First-principles data

| Formula | Space group | Case | Method | Result |
|---|---|---|---|---|
| B2PAs | Pmc2_1, No. 26 | biaxially strained by +2.4% in the (001) plane | PET-OMat-S (machine-learned potential) | lowest optical phonon at the zone centre (negative if imaginary) 139.9 cm⁻¹ |
| TiNb2Al9 | Fmmm | - | PET-MAD-S 1.6 (machine-learned potential) | lowest optical phonon at the zone centre (negative if imaginary) 107.0 cm⁻¹ |
| MgZn3Se4 | P3m1 | - | DFT-r2SCAN | lowest optical phonon at the zone centre (negative if imaginary) 40.71 cm⁻¹; mean lattice thermal conductivity at 300 K 12.82 W/(m K); lattice thermal conductivity across the c axis at 300 K 13.95 W/(m K); mean lattice thermal conductivity at 300 K with a single isotope of each element 13.55 W/(m K) |
| ZrTaSnSe6 | P3m1, No. 156 | - | r²SCAN+D3(BJ) | lowest optical phonon at the zone centre (negative if imaginary) 19.68 cm⁻¹ |